When self-trapped holes (a peroxide at charge +2) in amorphous In-Ga-Zn oxide (In:Ga:Zn = 10:1:1) (on atoms within a few Å of an O site at the top of the valence band, originally bonded to Zn at 1.99 Å, In at 2.00 Å, In at 2.05 Å, Fermi level at the conduction band minimum, against the perfect film) is calculated with r2SCAN (remark: a learned potential made the glass; not checked against measurements, and a related check on crystals missed; a single hole may be bound too weakly; one site in one model; a lower form of another sort isn't counted; the holes would rather be in the valence band), the formation energy at charge +1 is 1.23 eV.
We ran r²SCAN+rVV10//rev-vdW-DF2 on CH3NH adsorbed on Si-terminated PtSi(011) (axes b < a < c) (remark: the same calculation in rev-vdW-DF2 missed its lab check) and found that its E_f [CH4(g)/NH3(g)/H2(g) reference] is -0.41 eV.